Computed values

Crystal & Symmetry & Case & Theory & Result \\
\hline
RbTaMoSeS3 & Pmm2 & - & r²SCAN+rVV10 & density ρ 5.52 g/cc; energy above the lowest-energy combination of other phases -4 meV atom⁻¹; cohesive energy 5.09 eV/atom \\
cubic Laves phase HfCo2 & - & double counting: fixed, kelvin: 600 & r²SCAN+DMFT at 600 K with a fixed double counting, paramagnetic & gap in the paramagnetic DMFT spectral function 0.0 eV \\